phosphorus replacing ruthenium at a Σ9 (221)/[1-10] symmetrical tilt grain boundary in RuAl with the CsCl structure, 1.25 solute atoms per nm²; DFT (r2SCAN); shortest P–Ru interatomic distance 2.31 Å; shortest P–Al interatomic distance 2.38 Å; net atomic charge of the P solute from Bader analysis -0.85 e; change in grain boundary normal expansion with respect to the clean boundary 0.02 Å